a mean-field microkinetic model on r2SCAN+rVV10//rev-vdW-DF2 (worse than guessing on published processes) run on thermal ALD of Rh on Rh(111) from [RhCl(CO)2]2, then Si2H6, doses: 10 Pa for 2 s then 100 Pa for 10 s, with 5 s purges (remark: this model missed its lab check; the model has no sink for the precursor's carbon, so any that stays limits growth; some by-products' volatility is assumed; the slab's lower magnetic state isn't used; unlimited, CVD-like growth from an endless supply of gas, with solid Rh2Si favoured) finished: net Rh loading per cycle at T = 300 °C = 44 atoms/nm²